gaseous Sb(SMe)3, name: tris(methanethiolato)antimony
functional: ωB97X-D3(BJ)
shortest Sb-S distance (center to ligand): 2.388 Å
longest Sb-S distance (center to ligand): 2.394 Å
smallest S-Sb-S angle: 91 degrees
largest S-Sb-S angle: 99 degrees